Computed values

Q: What does r2SCAN+rVV10 give for As2 In1 Li5 Te1 [I$\bar{4}$m2]?
A: The net moment is 0.0 μB/atom.